Computed values

Q: What does HSE06 give for a Si DB (3 N back-bonds) with Sb on the Si site, Si$_{3}$N$_{4}$ on polar GaN, near-interface (5.1 Å inside the a-Si$_{3}$N$_{4}$ layer, measured from interface 2 with the N-face (000$\bar{1}$) of GaN) (remark: one site in one model; a metastable level; the glass itself may hold the carrier; the carrier is trapped on other atoms nearby; this method missed its lab check)?
A: The defect transition level (+1/0) above E$_{V}$ of GaN is 0.92 eV.

Q: What does HSE06 give for an O vacancy with added F near the interface of SiO$_{2}$ on the polar faces of GaN (1.4 Å inside the a-SiO$_{2}$ layer, measured from interface 2 with the N-face (000$\bar{1}$) of GaN) (remark: one site in one model; one charge is only metastable; its depth differs with its charge; this method missed its lab check)?
A: The defect transition level (+1/-1) above E$_{V}$ of GaN is 3.41 eV.

Q: What does TASK give for C-on-Ga substitution close to the Al$_{2}$O$_{3}$/GaN(0001) heterointerface (3.3 Å deep in GaN, interface 1, Ga-face (0001) GaN/Al$_{2}$O$_{3}$) (remark: one site in one model; a metastable level in HSE06; the same calculation in HSE06 missed its lab check)?
A: The defect transition level (+1/0) above E$_{V}$ of GaN is 2.69 eV and the defect transition level (0/-1) above E$_{V}$ of GaN is 3.02 eV.

Q: What does TASK give for a near-interface O vacancy complexed with 2 H atoms at Al$_{2}$SiO$_{5}$/GaN(0001) (0.8 Å inside the a-Al$_{2}$SiO$_{5}$ layer, measured from interface 1 with the Ga-face (0001) of GaN) (remark: one site in one model; one charge is only metastable; the passivant doesn't stay bonded at the defect; its depth differs with its charge; the same calculation in HSE06 missed its lab check)?
A: The defect transition level (+3/+2) above E$_{V}$ of GaN is -0.84 eV.